compound & space group & functional & result \\
\hline
GaCaN & P4/nmm & r²SCAN & shear modulus 57 GPa; Young's modulus 139 GPa \\
Sr6YGa(BO3)6 & R-3 & r²SCAN & density 4.40 g/cm³; energy above competing phases -16 meV/atom; cohesive energy 6.36 eV/atom \\